DFT results

At the PBEsol on HSE06 geometries level, Mo_Ga in GaN (charge +1, spin 1, about C3v symmetry, nucleus: Ga with 4 N at 1.93 to 1.99 Å, 3.17 Å from the atom with the most spin, mean of 3 alike) (remark: the isotropic part lacks core polarization) shows an isotropic hyperfine parameter a(⁶⁹Ga) of 63.4 MHz and an axial hyperfine coupling constant b of ⁶⁹Ga (with A∥ = a + 2b) of 2.81 MHz.